Computed values

CaLaCo (Cmcm) by r2SCAN -> formation energy 0.03 eV per atom
Sc6SiP2S3 (C2/m) by r2SCAN -> absorptive part of the interband relative permittivity at 3 eV 8.0, absorptive part of the interband relative permittivity at 5 eV 6.7
Ca3Ti2Si3O12 garnet by r2SCAN+U -> electron DOS effective mass 17 m₀, Nc at 300 K 1.8e+21 cm^-3, energy difference from the first conduction band to the next with the same spin 0.00 eV, hole mass 26 m₀, density-of-states mass md* for holes 10 m₀, effective density of states in the valence band at 300 K 8.3e+20 cm^-3
Ba2Au7Sn (P-4m2) by r2SCAN -> absorptive part of the interband relative permittivity at 3 eV 7.6, absorptive part of the interband relative permittivity at 5 eV 6.1
CsCdAuS2 (Cmme) by r2SCAN+rVV10 -> C44 18.3 GPa, C55 11.4 GPa, C66 5.2 GPa
YAu11Ga (C2/m) by r2SCAN -> 450 nm reflectance 50 %, 550 nm reflectance 63 %, 633 nm reflectance 69 %, 650 nm reflectance 70 %
SrLaAuSi3 (Fmmm) by r2SCAN -> La NQCC (absolute value) 4.13 MHz, highest La NQR frequency 0.884 MHz
V5MoRu4 (P4/mmm) by r2SCAN -> ρλ along the worst axis 12.0 ×10⁻¹⁶ Ω m², current spin polarisation P 26 %
LaCuIn (P-62m) by r2SCAN -> volume-normalized absorption cross section of a small nanosphere in water (400–700 nm) 17 μm²/μm³, volume-normalized absorption cross section of a small nanosphere in water (700–1350 nm) 4.6 μm²/μm³
La3RhIn2Al3 (P-62m) by r2SCAN -> cell volume per atom 24.8 Å³/atom
Cs2K2TiO4 (I-42m) by r2SCAN+rVV10 -> number of electrons in occupied 5p states per Cs atom 5.9, cesium 5p band centre (filled states only, valence band top at zero) -7.52 eV, number of electrons in occupied 3p states per K atom 6.0, potassium 3p band centre (filled states only, valence band top at zero) -12.04 eV, number of electrons in occupied 3d states per Ti atom 2.2, titanium 3d band centre (filled states only, valence band top at zero) -1.44 eV
BaBiBO4 (barium bismuth oxyborate) (P2_1/m) by r2SCAN -> shortest B–O bond length 1.48 Å, shortest Bi–O bond length 2.14 Å, shortest Ba–O bond length 2.68 Å
Fe2Cl3F (C2/m) by r2SCAN+U+rVV10 -> Vzz(F) -5.52 ×10²¹ V/m², fluorine electric field gradient (EFG) asymmetry parameter 0.26
Hf2Si (P-62m) by r2SCAN -> shortest Hf–Si bond length 2.63 Å
Ca5TeSe4 (I4/m) by HSE06 -> calculated smallest valence-to-conduction band separation at the same k-point 3.30 eV, calculated band gap with SOC 2.58 eV, calculated lowest direct bandgap including spin-orbit interaction 3.12 eV
Ba2PrOsO6 (Fm-3m) by r2SCAN -> cell volume per atom 15.8 Å³/atom